Relaxed structures from a DFT study of N2H4 adsorbed on Ir(111) precovered with 1.9 acac per nm²

They can include metastable forms and reference structures, such as a clean host or a free molecule. Learned potentials proposed many of the starting structures, and made any amorphous part.

A slab (C15H25Ir150N2O6), relaxed in rev-vdW-DF2 with the first 100 atoms held:
198
Lattice="13.643 0 0 -6.8215 11.8152 0 0 0 30" pbc="T T F"
Ir 1.364 0.788 6
Ir 4.093 0.788 6
Ir 6.821 0.788 6
Ir 9.55 0.788 6
Ir 12.279 0.788 6
Ir 0 3.151 6
Ir 2.729 3.151 6
Ir 5.457 3.151 6
Ir 8.186 3.151 6
Ir 10.914 3.151 6
Ir -1.364 5.514 6
Ir 1.364 5.514 6
Ir 4.093 5.514 6
Ir 6.822 5.514 6
Ir 9.55 5.514 6
Ir -2.729 7.877 6
Ir 0 7.877 6
Ir 2.729 7.877 6
Ir 5.457 7.877 6
Ir 8.186 7.877 6
Ir -4.093 10.24 6
Ir -1.364 10.24 6
Ir 1.364 10.24 6
Ir 4.093 10.24 6
Ir 6.822 10.24 6
Ir 0 0 8.228
Ir 2.729 0 8.228
Ir 5.457 0 8.228
Ir 8.186 0 8.228
Ir 10.914 0 8.228
Ir -1.364 2.363 8.228
Ir 1.364 2.363 8.228
Ir 4.093 2.363 8.228
Ir 6.822 2.363 8.228
Ir 9.55 2.363 8.228
Ir -2.729 4.726 8.228
Ir 0 4.726 8.228
Ir 2.729 4.726 8.228
Ir 5.457 4.726 8.228
Ir 8.186 4.726 8.228
Ir -4.093 7.089 8.228
Ir -1.364 7.089 8.228
Ir 1.364 7.089 8.228
Ir 4.093 7.089 8.228
Ir 6.821 7.089 8.228
Ir -5.457 9.452 8.228
Ir -2.729 9.452 8.228
Ir 0 9.452 8.228
Ir 2.729 9.452 8.228
Ir 5.457 9.452 8.228
Ir 0 1.575 10.456
Ir 2.729 1.575 10.456
Ir 5.457 1.575 10.456
Ir 8.186 1.575 10.456
Ir 10.914 1.575 10.456
Ir -1.364 3.938 10.456
Ir 1.364 3.938 10.456
Ir 4.093 3.938 10.456
Ir 6.822 3.938 10.456
Ir 9.55 3.938 10.456
Ir -2.729 6.301 10.456
Ir 0 6.301 10.456
Ir 2.729 6.301 10.456
Ir 5.457 6.301 10.456
Ir 8.186 6.301 10.456
Ir -4.093 8.665 10.456
Ir -1.364 8.665 10.456
Ir 1.364 8.665 10.456
Ir 4.093 8.665 10.456
Ir 6.821 8.665 10.456
Ir -5.457 11.027 10.456
Ir -2.729 11.027 10.456
Ir 0 11.027 10.456
Ir 2.729 11.027 10.456
Ir 5.457 11.027 10.456
Ir 1.364 0.788 12.684
Ir 4.093 0.788 12.684
Ir 6.821 0.788 12.684
Ir 9.55 0.788 12.684
Ir 12.279 0.788 12.684
Ir 0 3.151 12.684
Ir 2.729 3.151 12.684
Ir 5.457 3.151 12.684
Ir 8.186 3.151 12.684
Ir 10.914 3.151 12.684
Ir -1.364 5.514 12.684
Ir 1.364 5.514 12.684
Ir 4.093 5.514 12.684
Ir 6.822 5.514 12.684
Ir 9.55 5.514 12.684
Ir -2.729 7.877 12.684
Ir 0 7.877 12.684
Ir 2.729 7.877 12.684
Ir 5.457 7.877 12.684
Ir 8.186 7.877 12.684
Ir -4.093 10.24 12.684
Ir -1.364 10.24 12.684
Ir 1.364 10.24 12.684
Ir 4.093 10.24 12.684
Ir 6.822 10.24 12.684
Ir -0.003 0.013 14.908
Ir 5.442 0.006 14.915
Ir 8.189 0.003 14.883
Ir 10.926 0.013 14.911
Ir 4.079 2.347 14.907
Ir -1.364 2.361 14.925
Ir 6.811 2.353 14.89
Ir 9.557 2.372 14.945
Ir 0.018 4.714 14.906
Ir 2.741 4.711 14.917
Ir 5.447 4.716 14.898
Ir 8.193 4.727 14.896
Ir 10.904 4.723 14.914
Ir -1.379 7.086 14.878
Ir 1.373 7.084 14.905
Ir 4.085 7.082 14.921
Ir 6.826 7.084 14.893
Ir 9.545 7.082 14.901
Ir -5.445 9.46 14.938
Ir -2.744 9.452 14.931
Ir -0.004 9.453 14.889
Ir 2.736 9.452 14.887
Ir 5.464 9.463 14.891
Ir -4.105 11.811 14.944
Ir 1.362 2.366 14.971
Ir 6.83 3.938 17.037
Ir 6.795 8.628 17.05
Ir -1.311 8.665 17.049
Ir 2.724 1.539 17.147
Ir 8.15 1.549 17.062
Ir 10.875 1.548 17.125
Ir 9.561 3.933 17.129
Ir -1.353 3.986 17.07
Ir 4.154 3.951 17.09
Ir -0.035 6.325 17.055
Ir 2.729 6.342 17.131
Ir 5.464 6.313 17.068
Ir -4.072 8.665 17.106
Ir 1.367 8.695 17.078
Ir 4.098 8.68 17.081
Ir -5.475 10.997 17.104
Ir -2.683 11.015 17.111
Ir 0.033 11.031 17.073
Ir 2.725 11.008 17.072
Ir -0.038 1.609 17.165
Ir 5.459 1.616 17.22
Ir 1.353 3.983 17.155
Ir -2.722 6.321 17.189
Ir 8.155 6.285 17.151
Ir 5.472 11.004 17.193
O -3.656 8.287 19.048
C 4.665 2.172 19.146
O 4.367 3.544 19.112
C -3.47 6.924 19.121
O -5.98 10.871 19.066
C 6.366 11.344 19.129
C -0.357 1.096 19.211
C 3.286 1.435 19.209
O 10.966 1.679 19.221
O 9.296 3.955 19.235
N 1.849 4.481 19.189
N 2.363 5.865 19.186
C 8.747 6.286 19.195
O -2.834 10.969 19.191
H 2.703 3.904 19.422
H 1.627 6.504 19.515
C 3.422 0.097 19.797
H 0.53 1.345 19.817
C 12.09 1.694 19.791
H 2.602 2.023 19.849
C 8.742 4.952 19.778
H 3.201 5.919 19.784
H 8.103 6.973 19.766
H 1.097 4.388 19.884
H 6.593 2.431 20.064
H -1.566 7.107 20.106
H 5.625 9.567 20.087
H 5.905 0.811 20.313
C 5.662 1.882 20.257
H -2.325 5.497 20.301
C -2.518 6.579 20.259
C 5.606 10.654 20.253
H 4.558 10.983 20.297
H 6.998 4.875 20.981
H -0.858 3.205 21.127
C 8.085 4.73 21.108
H 5.249 2.216 21.23
C 12.138 2.311 21.16
H -2.954 6.912 21.22
H 6.099 10.867 21.222
C -3.818 11.65 21.211
H 1.935 0.072 21.318
H 11.134 2.614 21.48
H 8.27 3.712 21.472
H -3.653 10.595 21.462
H 8.429 5.476 21.84
H 3.566 0.487 21.899
H 12.584 1.615 21.887

A slab (C15H25Ir150N2O6), relaxed in rev-vdW-DF2 with the first 100 atoms held:
198
Lattice="13.643 0 0 -6.8215 11.8152 0 0 0 30" pbc="T T F"
Ir 1.364 0.788 6
Ir 4.093 0.788 6
Ir 6.821 0.788 6
Ir 9.55 0.788 6
Ir 12.279 0.788 6
Ir 0 3.151 6
Ir 2.729 3.151 6
Ir 5.457 3.151 6
Ir 8.186 3.151 6
Ir 10.914 3.151 6
Ir -1.364 5.514 6
Ir 1.364 5.514 6
Ir 4.093 5.514 6
Ir 6.822 5.514 6
Ir 9.55 5.514 6
Ir -2.729 7.877 6
Ir 0 7.877 6
Ir 2.729 7.877 6
Ir 5.457 7.877 6
Ir 8.186 7.877 6
Ir -4.093 10.24 6
Ir -1.364 10.24 6
Ir 1.364 10.24 6
Ir 4.093 10.24 6
Ir 6.822 10.24 6
Ir 0 0 8.228
Ir 2.729 0 8.228
Ir 5.457 0 8.228
Ir 8.186 0 8.228
Ir 10.914 0 8.228
Ir -1.364 2.363 8.228
Ir 1.364 2.363 8.228
Ir 4.093 2.363 8.228
Ir 6.822 2.363 8.228
Ir 9.55 2.363 8.228
Ir -2.729 4.726 8.228
Ir 0 4.726 8.228
Ir 2.729 4.726 8.228
Ir 5.457 4.726 8.228
Ir 8.186 4.726 8.228
Ir -4.093 7.089 8.228
Ir -1.364 7.089 8.228
Ir 1.364 7.089 8.228
Ir 4.093 7.089 8.228
Ir 6.821 7.089 8.228
Ir -5.457 9.452 8.228
Ir -2.729 9.452 8.228
Ir 0 9.452 8.228
Ir 2.729 9.452 8.228
Ir 5.457 9.452 8.228
Ir 0 1.575 10.456
Ir 2.729 1.575 10.456
Ir 5.457 1.575 10.456
Ir 8.186 1.575 10.456
Ir 10.914 1.575 10.456
Ir -1.364 3.938 10.456
Ir 1.364 3.938 10.456
Ir 4.093 3.938 10.456
Ir 6.822 3.938 10.456
Ir 9.55 3.938 10.456
Ir -2.729 6.301 10.456
Ir 0 6.301 10.456
Ir 2.729 6.301 10.456
Ir 5.457 6.301 10.456
Ir 8.186 6.301 10.456
Ir -4.093 8.665 10.456
Ir -1.364 8.665 10.456
Ir 1.364 8.665 10.456
Ir 4.093 8.665 10.456
Ir 6.821 8.665 10.456
Ir -5.457 11.027 10.456
Ir -2.729 11.027 10.456
Ir 0 11.027 10.456
Ir 2.729 11.027 10.456
Ir 5.457 11.027 10.456
Ir 1.364 0.788 12.684
Ir 4.093 0.788 12.684
Ir 6.821 0.788 12.684
Ir 9.55 0.788 12.684
Ir 12.279 0.788 12.684
Ir 0 3.151 12.684
Ir 2.729 3.151 12.684
Ir 5.457 3.151 12.684
Ir 8.186 3.151 12.684
Ir 10.914 3.151 12.684
Ir -1.364 5.514 12.684
Ir 1.364 5.514 12.684
Ir 4.093 5.514 12.684
Ir 6.822 5.514 12.684
Ir 9.55 5.514 12.684
Ir -2.729 7.877 12.684
Ir 0 7.877 12.684
Ir 2.729 7.877 12.684
Ir 5.457 7.877 12.684
Ir 8.186 7.877 12.684
Ir -4.093 10.24 12.684
Ir -1.364 10.24 12.684
Ir 1.364 10.24 12.684
Ir 4.093 10.24 12.684
Ir 6.822 10.24 12.684
Ir 5.464 0.001 14.898
Ir -1.348 2.355 14.919
Ir 1.364 2.36 14.91
Ir 4.102 2.359 14.893
Ir 6.821 2.358 14.902
Ir 9.541 2.359 14.891
Ir 0.01 4.725 14.887
Ir 2.739 4.737 14.89
Ir 5.473 4.733 14.941
Ir 8.175 4.728 14.939
Ir 10.913 4.724 14.892
Ir -1.361 7.091 14.883
Ir 1.377 7.102 14.913
Ir 4.09 7.099 14.908
Ir 6.811 7.082 14.947
Ir 9.535 7.091 14.918
Ir -2.739 9.444 14.891
Ir 2.726 9.449 14.919
Ir 5.458 9.439 14.929
Ir 8.175 9.437 14.904
Ir 0.008 9.46 14.947
Ir -6.814 11.807 14.939
Ir -4.11 11.805 14.899
Ir 1.352 11.813 14.915
Ir 4.099 11.812 14.877
Ir -2.724 11.031 17.038
Ir 2.739 1.588 17.061
Ir 10.909 1.577 17.073
Ir 4.069 3.904 17.051
Ir 6.849 3.943 17.109
Ir 9.61 3.937 17.056
Ir -1.353 3.963 17.081
Ir 1.369 3.954 17.08
Ir -2.697 6.305 17.076
Ir -0.003 6.283 17.073
Ir 5.44 6.276 17.106
Ir 8.229 6.3 17.124
Ir -1.397 8.64 17.063
Ir 1.329 8.637 17.126
Ir 6.814 8.659 17.146
Ir -5.427 11.049 17.104
Ir 0.011 11.023 17.129
Ir 5.426 11.038 17.07
Ir 2.755 11.077 17.067
Ir -0.004 1.591 17.174
Ir 5.432 1.562 17.151
Ir 8.199 1.592 17.191
Ir 2.745 6.28 17.19
Ir -4.084 8.707 17.206
Ir 4.069 8.709 17.161
O 7.267 3.563 19.048
C 7.451 2.2 19.125
O 4.932 6.147 19.063
C 3.639 6.634 19.128
C -4.85 9.315 19.142
O -5.084 10.684 19.087
C 6.025 1.563 19.193
O 8.043 6.31 19.203
C 3.753 8.192 19.203
C 7.394 8.613 19.2
O 1.439 8.797 19.22
O -0.257 11.046 19.232
N 0.115 1.433 19.302
H 0.568 0.528 19.523
H 0.751 2.173 19.624
H 11.91 0.836 19.68
C 6.017 0.229 19.779
H 5.38 2.251 19.764
H 12.134 2.432 19.846
C 7.504 7.277 19.8
H 4.649 8.445 19.791
C 2.572 8.828 19.774
H 6.726 9.257 19.797
H -2.905 9.498 20.043
N 12.553 1.525 20.105
H 9.352 2.39 20.113
H 2.886 4.867 20.097
C -3.856 8.989 20.246
H 8.607 0.774 20.297
C 8.404 1.853 20.26
C 2.872 5.955 20.253
H 1.826 6.291 20.292
H -3.657 7.91 20.308
H 4.277 0.144 20.983
H 3.39 10.334 21.034
C 5.365 0.009 21.11
C 2.66 9.51 21.106
H 7.967 2.18 21.223
H 3.364 6.173 21.222
C 7.081 7.042 21.216
H -4.248 9.347 21.219
H 6.005 7.255 21.306
H 1.682 9.909 21.402
H 7.269 5.999 21.499
H -1.263 10.811 21.48
H 5.702 0.763 21.837
H 7.613 7.73 21.892
H 3.038 8.814 21.872

A slab (C15H25Ir150N2O6), relaxed in rev-vdW-DF2 with the first 100 atoms held:
198
Lattice="13.643 0 0 -6.8215 11.8152 0 0 0 30" pbc="T T F"
Ir 1.364 0.788 6
Ir 4.093 0.788 6
Ir 6.821 0.788 6
Ir 9.55 0.788 6
Ir 12.279 0.788 6
Ir 0 3.151 6
Ir 2.729 3.151 6
Ir 5.457 3.151 6
Ir 8.186 3.151 6
Ir 10.914 3.151 6
Ir -1.364 5.514 6
Ir 1.364 5.514 6
Ir 4.093 5.514 6
Ir 6.822 5.514 6
Ir 9.55 5.514 6
Ir -2.729 7.877 6
Ir 0 7.877 6
Ir 2.729 7.877 6
Ir 5.457 7.877 6
Ir 8.186 7.877 6
Ir -4.093 10.24 6
Ir -1.364 10.24 6
Ir 1.364 10.24 6
Ir 4.093 10.24 6
Ir 6.822 10.24 6
Ir 0 0 8.228
Ir 2.729 0 8.228
Ir 5.457 0 8.228
Ir 8.186 0 8.228
Ir 10.914 0 8.228
Ir -1.364 2.363 8.228
Ir 1.364 2.363 8.228
Ir 4.093 2.363 8.228
Ir 6.822 2.363 8.228
Ir 9.55 2.363 8.228
Ir -2.729 4.726 8.228
Ir 0 4.726 8.228
Ir 2.729 4.726 8.228
Ir 5.457 4.726 8.228
Ir 8.186 4.726 8.228
Ir -4.093 7.089 8.228
Ir -1.364 7.089 8.228
Ir 1.364 7.089 8.228
Ir 4.093 7.089 8.228
Ir 6.821 7.089 8.228
Ir -5.457 9.452 8.228
Ir -2.729 9.452 8.228
Ir 0 9.452 8.228
Ir 2.729 9.452 8.228
Ir 5.457 9.452 8.228
Ir 0 1.575 10.456
Ir 2.729 1.575 10.456
Ir 5.457 1.575 10.456
Ir 8.186 1.575 10.456
Ir 10.914 1.575 10.456
Ir -1.364 3.938 10.456
Ir 1.364 3.938 10.456
Ir 4.093 3.938 10.456
Ir 6.822 3.938 10.456
Ir 9.55 3.938 10.456
Ir -2.729 6.301 10.456
Ir 0 6.301 10.456
Ir 2.729 6.301 10.456
Ir 5.457 6.301 10.456
Ir 8.186 6.301 10.456
Ir -4.093 8.665 10.456
Ir -1.364 8.665 10.456
Ir 1.364 8.665 10.456
Ir 4.093 8.665 10.456
Ir 6.821 8.665 10.456
Ir -5.457 11.027 10.456
Ir -2.729 11.027 10.456
Ir 0 11.027 10.456
Ir 2.729 11.027 10.456
Ir 5.457 11.027 10.456
Ir 1.364 0.788 12.684
Ir 4.093 0.788 12.684
Ir 6.821 0.788 12.684
Ir 9.55 0.788 12.684
Ir 12.279 0.788 12.684
Ir 0 3.151 12.684
Ir 2.729 3.151 12.684
Ir 5.457 3.151 12.684
Ir 8.186 3.151 12.684
Ir 10.914 3.151 12.684
Ir -1.364 5.514 12.684
Ir 1.364 5.514 12.684
Ir 4.093 5.514 12.684
Ir 6.822 5.514 12.684
Ir 9.55 5.514 12.684
Ir -2.729 7.877 12.684
Ir 0 7.877 12.684
Ir 2.729 7.877 12.684
Ir 5.457 7.877 12.684
Ir 8.186 7.877 12.684
Ir -4.093 10.24 12.684
Ir -1.364 10.24 12.684
Ir 1.364 10.24 12.684
Ir 4.093 10.24 12.684
Ir 6.822 10.24 12.684
Ir 12.265 2.348 14.914
Ir 1.363 2.385 14.919
Ir 4.097 2.351 14.879
Ir 6.837 2.365 14.895
Ir 9.566 2.35 14.925
Ir -2.728 4.732 14.881
Ir 0.011 4.721 14.893
Ir 2.74 4.728 14.876
Ir 5.476 4.73 14.918
Ir 8.186 4.734 14.912
Ir -1.371 7.108 14.877
Ir 1.371 7.097 14.912
Ir 6.823 7.084 14.933
Ir 9.542 7.088 14.904
Ir 2.717 9.441 14.943
Ir 5.439 9.449 14.922
Ir -2.722 9.462 14.914
Ir -0.005 9.459 14.905
Ir 8.184 9.451 14.887
Ir -4.084 11.809 14.921
Ir -1.36 11.802 14.906
Ir 1.367 11.795 14.924
Ir 4.087 11.801 14.907
Ir 6.81 11.812 14.896
Ir 4.1 7.089 14.956
Ir -0.059 6.278 17.027
Ir 0.032 1.585 17.064
Ir 2.734 1.584 17.071
Ir 5.45 1.586 17.052
Ir 8.186 1.574 17.058
Ir 10.931 1.617 17.137
Ir 4.103 3.887 17.052
Ir 6.811 3.902 17.112
Ir 9.585 3.946 17.061
Ir -1.37 3.958 17.07
Ir -2.726 6.304 17.068
Ir 2.717 6.279 17.098
Ir 5.455 6.27 17.12
Ir 1.343 8.63 17.094
Ir -4.097 8.659 17.074
Ir 4.127 8.668 17.128
Ir 6.851 8.714 17.076
Ir -5.474 11.029 17.075
Ir -2.772 11.018 17.138
Ir 1.369 3.946 17.163
Ir 8.195 6.313 17.19
Ir -1.349 8.647 17.185
Ir 2.722 11.023 17.152
Ir -0.016 11.058 17.152
Ir 5.47 11.065 17.204
O 11.337 1.216 19.084
O 0.821 8.43 19.087
C -0.472 8.972 19.129
C 4.729 11.671 19.137
N 1.722 4.584 19.223
N 2.357 5.925 19.151
O 3.869 8.664 19.234
C -0.297 10.509 19.208
C 3.306 10.992 19.202
O 7.138 3.895 19.274
C 7.974 6.159 19.345
O 5.569 6.363 19.288
O -2.593 11.218 19.258
H 1.685 6.66 19.465
H 2.392 3.928 19.649
C 8.08 4.696 19.569
H 3.228 5.95 19.703
C -1.413 11.293 19.716
H 0.859 4.638 19.781
C 6.676 6.694 19.792
H 8.807 6.688 19.825
C 3.366 9.668 19.813
H 0.623 10.748 19.76
H 2.662 11.665 19.793
H 13.474 0.047 20.081
H 9.47 3.139 20.117
H -1.342 7.247 20.088
C -1.28 8.334 20.248
H 10.124 4.806 20.272
H -2.302 8.738 20.279
H 5.902 10.263 20.308
C 5.702 11.341 20.258
C 9.232 4.177 20.389
H 6.301 1.252 20.456
C 5.645 0.448 20.838
H 7.345 8.453 20.79
C 6.678 7.598 20.99
H 4.698 0.892 21.168
H 5.666 7.959 21.205
H -0.786 8.527 21.222
C 2.92 9.48 21.234
H 5.287 11.685 21.226
H 1.847 9.711 21.311
H 8.926 4.2 21.453
H 3.088 8.446 21.564
H -0.657 11.782 21.68
H 7.089 7.069 21.866
H 3.458 10.179 21.895
